First-principles data

Crystal; Symmetry; Theory; Volume-normalized absorption cross section of a small nanosphere in water (400–700 nm) [μm²/μm³]; Volume-normalized absorption cross section of a small nanosphere in water (700–1350 nm) [μm²/μm³]
hexagonal Sr2Pd3In6; #189; DFT (r2SCAN); 26; 3.8
YHf2Zr3N6; C2/m; DFT (r2SCAN); 61; 1.2
hexagonal Ca7Pd3; #186; DFT (r2SCAN); 46; 5.5
orthorhombic GdRuC2; #63; DFT (r2SCAN); 12; 5.3
rhombohedral TiMoC2; #160; DFT (r2SCAN); 7.6; 0.94
monoclinic Sc6As3TeSe2; #12; DFT (r2SCAN); 12; 14
rhombohedral Sr2Cu15Zn2; #166; DFT (r2SCAN); 23; 2.3
hexagonal Zr6PdAs2; #189; DFT (r2SCAN); 15; 4.0
A15 Mo3Ge; -; DFT (r2SCAN); 8.3; 4.4
LiO2; Immm; DFT (r2SCAN); 25; 16
monoclinic Ca3HfZr2As6; #12; DFT (r2SCAN); 16; 4.0
tetragonal ordered Hf0.2Ti0.8Mn; #123; DFT (r2SCAN); 14; 7.1